Calculated properties

We ran PET-OMat-S (machine-learned potential) on YMoN3 (Ama2) (remark: without LO-TO splitting) and found that its maximum zone-center phonon frequency (no LO-TO splitting) is 893 cm^-1.
We ran SevenNet-l3i5 (machine-learned potential) on TaRuFeZn (F-43m) (remark: without LO-TO splitting) and found that its maximum zone-center phonon frequency (no LO-TO splitting) is 205 cm^-1.
When Ta5Pb (Cmmm) is calculated with r²SCAN (remark: without LO-TO splitting), the maximum zone-center phonon frequency (no LO-TO splitting) is 190 cm^-1.
We ran PBEsol on gamma'-MoC (remark: without LO-TO splitting) and found that its maximum zone-center phonon frequency (no LO-TO splitting) is 713 cm^-1.
We ran MACE-MPA-0 (machine-learned potential) on Al2CO (I-42d) (remark: without LO-TO splitting) and found that its maximum zone-center phonon frequency (no LO-TO splitting) is 815 cm^-1.
We ran PBEsol on MgZrNi2 (Amm2) (remark: without LO-TO splitting) and found that its maximum zone-center phonon frequency (no LO-TO splitting) is 293 cm^-1.
When Pd7In (I4/mmm) (+3% uniaxial strain along [100]) is calculated with r²SCAN (remark: without LO-TO splitting), the maximum zone-center phonon frequency (no LO-TO splitting) is 209 cm^-1.
When RhAl3 (Pm-3m) is calculated with PET-OMat-S (machine-learned potential) (remark: without LO-TO splitting), the maximum zone-center phonon frequency (no LO-TO splitting) is 353 cm^-1.
When MgCd2HgTe4 (P-42m) (at 3 GPa) is calculated with MACE-MPA-0 (machine-learned potential) (remark: without LO-TO splitting), the maximum zone-center phonon frequency (no LO-TO splitting) is 249 cm^-1.
We ran PET-OMat-S+D3(BJ) (machine-learned potential) on Y2CBr2 (R-3m) (remark: without LO-TO splitting) and found that its maximum zone-center phonon frequency (no LO-TO splitting) is 494 cm^-1.
When SrV2O6 (C2/m) (at a pressure of 6 GPa) is calculated with r2SCAN+D3(BJ) (remark: without LO-TO splitting), the maximum zone-center phonon frequency (no LO-TO splitting) is 934 cm^-1.
When Mg2Cd2S3Se (P3m1) is calculated with PBEsol+D3 (remark: without LO-TO splitting), the maximum zone-center phonon frequency (no LO-TO splitting) is 377 cm^-1.